DFT results

With r2SCAN, we obtain for intermetallic ZrPt$_{2}$Zn$_{2}$ (P2$_{1}$/m) an absorption of a small sphere in water (400 to 700 nm) of 13 μm²/μm³ and an absorption of a small sphere in water (700 to 1350 nm) of 5.4 μm²/μm³.

With r2SCAN, we obtain for MgRuSbO$_{6}$ (P4$_{2}$nm) a Neel temperature of 23 K, a mean field temperature of 50 K, a Curie Weiss temperature of -89 K, a magnon bandwidth of 11 meV, a fastest magnon speed of 4.5 km/s and a slowest magnon speed of 0.87 km/s.